Calculated properties

compound  symmetry  case  theory  remark  result
HfTaC2(10-14) slab  R-3m, rhombohedral  -  r2SCAN  on (10−14), next to C, Hf and Ta  barrier to splitting gaseous N2 in r2SCAN 2.54 eV; energy of N2's fragments side by side in r2SCAN 0.70 eV
Dy2Ru2Sn(11-1) slab  C2/c, monoclinic  -  r2SCAN  on (11−1), with the saddle 0.71 eV below the gas  barrier to splitting gaseous N2 in r2SCAN 0.00 eV
Zr3Ru12AlC4  P4/mmm  (001) surface  r2SCAN  on the ZrRu2Al side of (001), next to Ru and Zr  barrier to splitting gaseous N2 in r2SCAN 0.36 eV; barrier to splitting adsorbed N2 in r2SCAN 2.03 eV; transition-state energy for splitting N2 in r2SCAN 0.36 eV; energy of N2's fragments side by side in r2SCAN -0.54 eV
Sr5In3(001) slab  I4/mcm, tetragonal  -  r2SCAN  on the Sr side of (001), next to Sr  barrier to splitting gaseous N2 in r2SCAN 0.16 eV; barrier to splitting adsorbed N2 in r2SCAN 2.08 eV; transition-state energy for splitting N2 in r2SCAN 0.16 eV